Ba2YAuO6 (space group Fm-3m) / HLE16 (remark: doubtful) / m$_h$* (harmonic average over directions) 1.869 m₀
GaAlB2N4 (space group Amm2) / MACE-MPA-0+D3(BJ) (machine-learned potential) / elastic Debye temperature θ$_D$ 910.7 K
Co$_3$IrSb$_4$Te$_4$ (space group R3, no. 146) / vdW-DF3-opt1 / volume per atom 20.7 Å³ per atom
Fr$_2$CuAgS$_3$O (space group Cm, no. 8) / DFT (PBEsol) / volume per atom 33.2 Å³ per atom